Calculations on Sr$_{2}$ScO$_{3}$F(100) (P4/nmm) (8.0 Å slab) with r²SCAN+D3(BJ)-ATM (remark: doubtful: it includes the strain energy of another functional's geometry) yield a surface energy of 0.97 J/m². Calculations on LuNiAl$_{2}$(001) (Cmcm) (16.9 Å slab) with r²SCAN+rVV10 yield a surface energy of 2.17 J/m². Calculations on TiNi$_{2}$Si$_{3}$(101) (I4/mmm) (11.0 Å slab) with PET-OMat-S (machine-learned potential) yield a surface energy of 1.81 J/m². With MACE-MPA-0 (machine-learned potential), we obtain for orthorhombic YInO$_{3}$(001) (8.2 Å slab) a surface energy of 1.24 J/m². With HISS, we obtain for Zn$_{2}$SnAs$_{3}$(010) (Cc) (6.1 Å slab) (remark: doubtful: it includes the strain energy of another functional's geometry) a surface energy of 0.81 J/m². With BEEF-vdW, we obtain for Cs$_{2}$IrClBr$_{5}$(100) (I4mm) (7.4 Å slab) (remark: doubtful: it includes the strain energy of another functional's geometry) a surface energy of 0.17 J/m². Calculations on GdAgSi(10$\bar{1}$0) (P$\bar{6}$2m) (18.1 Å slab) with hybrid DFT (HSE06) (remark: doubtful: it includes the strain energy of another functional's geometry) yield a surface energy of 1.47 J/m². With vdW-DF3-opt2, we obtain for the (110) surface of MgScIrNi (F-43m) (8.8 Å film) (remark: doubtful: it includes the strain energy of another functional's geometry) a surface energy of 1.71 J/m². With DFT (PBEsol), we obtain for the (010) surface of CsKC2 (Pnma) (11.7 Å film) (remark: doubtful: the cell isn't fully relaxed) a surface energy of 0.26 J/m². With DFT (PBEsol), we obtain for Sc$_{2}$Pd$_{3}$Sn$_{2}$(11$\bar{2}$0) (R3m) (9.1 Å slab) a surface energy of 1.34 J/m². Calculations on Ti$_{3}$ZnAl(110) (Cmcm) (7.6 Å slab) with HSE12 (remark: doubtful: it includes the strain energy of another functional's geometry) yield a surface energy of 2.13 J/m². With DFT (r2SCAN), we obtain for the (100) surface of CdZn4SeTe4 (Imm2) (6.4 Å film) a surface energy of 0.35 J/m². With hybrid DFT (HSE06), we obtain for Y$_{4}$ZnAl$_{3}$(110) (P4/mmm) (12.4 Å slab) (remark: doubtful: it includes the strain energy of another functional's geometry) a surface energy of 1.17 J/m². With hybrid DFT (HSE06), we obtain for W$_{5}$RuIr$_{4}$(101) (P4/mmm) (10.9 Å slab) (remark: doubtful: it includes the strain energy of another functional's geometry) a surface energy of 3.65 J/m². Calculations on IrInO$_{4}$(001) (P2$_{1}$/c) (10.5 Å slab) with CHGNet 0.3.0 (machine-learned potential) yield a surface energy of 0.83 J/m². Calculations on the (100) surface of Al6AsSb5 (C2) (19.3 Å film) with HSE12 (remark: doubtful: it includes the strain energy of another functional's geometry) yield a surface energy of 0.64 J/m². Calculations on Cd$_{2}$P$_{3}$I(010) (C2/c) (9.3 Å slab) with DFT (r2SCAN) yield a surface energy of 0.78 J/m². With HSE03, we obtain for V$_{2}$MoAu(101) (P4/nmm) (9.0 Å slab) (remark: doubtful: it includes the strain energy of another functional's geometry) a surface energy of 2.49 J/m². With hybrid DFT (HSE06), we obtain for Sc$_{4}$Ir$_{3}$Ag(11$\bar{2}$0) (R$\bar{3}$m) (9.1 Å slab) (remark: doubtful: it includes the strain energy of another functional's geometry) a surface energy of 1.62 J/m². With r²SCAN+D4, we obtain for CaBe$_{2}$N$_{2}$(100) (I4/mcm) (5.5 Å slab) a surface energy of 2.50 J/m². Calculations on Au$_{3}$Bi$_{5}$Sb(10$\bar{1}$0) (P31m) (17.6 Å slab) with optPBE-vdW (remark: doubtful: it includes the strain energy of another functional's geometry) yield a surface energy of 0.51 J/m². With PET-OMat-S (machine-learned potential), we obtain for the (001) surface of Mn3P (Cmcm) (8.6 Å film) (remark: not the ground state) a surface energy of 2.18 J/m². Calculations on Cr$_{2}$FeAl(110) (F$\bar{4}$3m) (8.0 Å slab) with SevenNet-0 (machine-learned potential) yield a surface energy of 2.17 J/m². With DFT (PBEsol), we obtain for Pt$_{5}$Pd$_{4}$(010) (Immm) (12.4 Å slab) a surface energy of 2.30 J/m². With HISS, we obtain for HfZrGa$_{2}$(110) (I4$_{1}$md) (5.4 Å slab) (remark: doubtful: it includes the strain energy of another functional's geometry) a surface energy of 1.80 J/m². Calculations on Nb$_{3}$Cu$_{2}$(110) (I4/mmm) (9.2 Å slab) with DFT (r2SCAN) yield a surface energy of 2.04 J/m². With DFT (PBEsol), we obtain for the (100) surface of Y5CS5 (C2/m) (11.5 Å film) a surface energy of 1.38 J/m². Calculations on the (010) surface of Zr2Ta3Si4 (P21/c) (10.2 Å film) with r²SCAN+SOC (remark: doubtful: it includes the strain energy of another functional's geometry) yield a surface energy of 2.64 J/m². With PET-OMat-S (machine-learned potential), we obtain for CoPS(010) (Pmn2$_{1}$) (13.1 Å slab) a surface energy of 1.25 J/m². With DFT (PBEsol), we obtain for BaSr$_{2}$Cu(11$\bar{2}$0) (R$\bar{3}$m) (6.5 Å slab) a surface energy of 0.49 J/m². With hybrid DFT (HSE06), we obtain for MgGa$_{5}$(110) (C2/m) (7.3 Å slab) (remark: doubtful: it includes the strain energy of another functional's geometry) a surface energy of 0.46 J/m². With HISS, we obtain for the (101) surface of La5YAg4 (P4/mmm) (11.0 Å film) (remark: doubtful: it includes the strain energy of another functional's geometry) a surface energy of 0.98 J/m².